- hexagonal perovskite CsMgCl₃: DFT-LDA average volume per atom 25 Å³ per atom